Computed values

- ordered LiGa0.5Al0.5O2 (C2221, No. 20), point defect Ti(Al), doped with 25% titanium: RPBE largest atomic spin magnetic moment 0.714 μ_B
- ordered Al0.5In0.5CuO2 (P-3m1, No. 164), neutral point defect Vac(Cu), 32-atom host supercell: GGA-PBE largest atomic spin magnetic moment 0.133 μ_B